We ran hybrid DFT (HSE06) on SiC2N4 [Pn-3m] ((001) in-plane biaxial strain of +3%, no out-of-plane cell relaxation) and found that its mean distance to the nearest neighbour is 1.286 Å, its shortest distance from C to its first shell of neighbours is 1.214 Å and its longest distance from C to its first shell of neighbours is 1.214 Å.
We ran DFT (r2SCAN) on TiN2 [Pnnm] (with the lattice vectors of RuN2) and found that its mean distance to the nearest neighbour is 1.603 Å and its mean distance from the Ti site to its 6 nearest neighbours is 2.068 Å.
We ran DFT (r2SCAN) on GaIn4Ti5 [P4/mmm] (uniaxial strain ∥ [110]: +3%, transverse dimensions constant) and found that its mean distance to the nearest neighbour is 2.923 Å, its shortest distance from Ti to its first shell of neighbours is 2.768 Å and its longest distance from Ti to its first shell of neighbours is 3.084 Å.
When CdPbSeTe [P-4m2] (with the lattice vectors of HgCdSeTe) is calculated with DFT (r2SCAN), the mean distance to the nearest neighbour is 2.684 Å and the mean distance from the Pb site to its 4 nearest neighbours is 2.892 Å.
We ran DFT (PBEsol) on Al7InN2Sb6 [Pmm2] (with the lattice vectors of InAl7N2As6) and found that its mean distance to the nearest neighbour is 2.288 Å and its mean distance from the Sb site to its 4 nearest neighbours is 2.770 Å.
When Cr5B3 [I4/mcm] (+2.25% shear, axes [001] and [100]) is calculated with DFT (r2SCAN), the mean distance to the nearest neighbour is 2.070 Å, the shortest distance from Cr to its first shell of neighbours is 2.128 Å and the longest distance from Cr to its first shell of neighbours is 2.273 Å.
When VHf2Se3Te3 [P3m1] (with the lattice vectors of Hf2TaSe3Te3) is calculated with r²SCAN+rVV10, the mean distance to the nearest neighbour is 2.710 Å and the mean distance from the V site to its 6 nearest neighbours is 2.658 Å.
We ran DFT (PBEsol) on LaRu2Si2 [I4/mmm] (on the lattice of URu2Si2) and found that its mean distance to the nearest neighbour is 2.494 Å and its mean distance from the La site to its 16 nearest neighbours is 3.143 Å.
We ran hybrid DFT (HSE06) on GaAlIn3PAs4 [C2] ((100) in-plane biaxial strain of -4.5%, no out-of-plane cell relaxation) and found that its mean distance to the nearest neighbour is 2.437 Å, its shortest distance from In to its first shell of neighbours is 2.482 Å and its longest distance from In to its first shell of neighbours is 2.540 Å.
We ran DFT (r2SCAN) on Ni2PdPt2Co3 [Pmmm] (uniaxial strain ∥ [001]: +2.4%, transverse dimensions constant) and found that its mean distance to the nearest neighbour is 2.590 Å, its shortest distance from Pt to its first shell of neighbours is 2.588 Å and its longest distance from Pt to its first shell of neighbours is 2.729 Å.
When Pt5IrWTa [Amm2] (with the lattice vectors of TaWIrCo5) is calculated with DFT (r2SCAN), the mean distance to the nearest neighbour is 2.540 Å and the mean distance from the Pt site to its 12 nearest neighbours is 2.575 Å.
We ran DFT (r2SCAN) on LuB2C2 [P4/mbm] (+1.5% shear strain between [110] and [001]) and found that its mean distance to the nearest neighbour is 1.733 Å, its shortest distance from Lu to its first shell of neighbours is 2.614 Å and its longest distance from Lu to its first shell of neighbours is 2.708 Å.
When Cu2ScLuO2Se2 [P4mm] (uniaxial strain ∥ [110]: -4.5%, transverse dimensions constant) is calculated with DFT (r2SCAN), the mean distance to the nearest neighbour is 2.291 Å, the shortest distance from O to its first shell of neighbours is 2.082 Å and the longest distance from O to its first shell of neighbours is 2.175 Å.
We ran DFT (r2SCAN) on SnSi7C3Ge5 [R3m] (+1.5% shear strain between [1-100] and [11-20]) and found that its mean distance to the nearest neighbour is 2.132 Å, its shortest distance from Si to its first shell of neighbours is 1.889 Å and its longest distance from Si to its first shell of neighbours is 2.376 Å.
We ran DFT (r2SCAN) on alpha-Li3N ((0001) in-plane biaxial strain of +2%, no out-of-plane cell relaxation) and found that its mean distance to the nearest neighbour is 2.027 Å, its shortest distance from Li to its first shell of neighbours is 1.928 Å and its longest distance from Li to its first shell of neighbours is 2.126 Å.
We ran DFT (r2SCAN) on SnCdO3 [R-3c] ((0001) in-plane biaxial strain of +2%, no out-of-plane cell relaxation) and found that its mean distance to the nearest neighbour is 2.123 Å, its shortest distance from Sn to its first shell of neighbours is 2.096 Å and its longest distance from Sn to its first shell of neighbours is 2.096 Å.
When Ga4Cd3NiCa2 [P-4m2] (with the lattice vectors of Ca2NiAu3Ga4) is calculated with DFT (r2SCAN), the mean distance to the nearest neighbour is 2.671 Å and the mean distance from the Cd site to its first shell of neighbours is 2.578 Å.
When VS2 [Pa-3] (AFM ↑↑↓↓) is calculated with DFT (PBEsol), the mean distance to the nearest neighbour is 2.258 Å.
When NbTe4 [P4/mcc] (+2.25% uniaxial strain along [001], other dimensions held) is calculated with DFT (r2SCAN), the mean distance to the nearest neighbour is 2.912 Å, the shortest distance from Te to its first shell of neighbours is 2.912 Å and the longest distance from Te to its first shell of neighbours is 2.981 Å.
We ran DFT (r2SCAN) on ZnMgSr4Sb4 [Cm] ((001) in-plane biaxial strain of +1.5%, no out-of-plane cell relaxation) and found that its mean distance to the nearest neighbour is 3.047 Å, its shortest distance from Sb to its first shell of neighbours is 2.816 Å and its longest distance from Sb to its first shell of neighbours is 3.508 Å.
We ran DFT (r2SCAN) on SrSnO3 [P4/mbm] (on the lattice of CaSnO3) and found that its mean distance to the nearest neighbour is 2.127 Å and its mean distance from the Sr site to its 8 nearest neighbours is 2.670 Å.
We ran rev-vdW-DF2 on an atomically thin sheet of Cd2SeTe and found that its mean distance to the nearest neighbour is 2.825 Å, its height between the outermost atoms is 9.852 Å, its lattice constant a is 4.049 Å and its mean distance from the Cd site to its first shell of neighbours is 2.851 Å.
When Ga3Al3S6TeSe2 [Cm] ((001) in-plane biaxial strain of +3%, no out-of-plane cell relaxation) is calculated with hybrid DFT (HSE06), the mean distance to the nearest neighbour is 2.336 Å, the shortest distance from Te to its first shell of neighbours is 2.529 Å and the longest distance from Te to its first shell of neighbours is 2.535 Å.
When MnTl2SiS4 [I-42m] (with the lattice vectors of Tl2MnSiSe4) is calculated with hybrid DFT (HSE06), the mean distance to the nearest neighbour is 2.483 Å and the mean distance from the S site to its 2 nearest neighbours is 2.343 Å.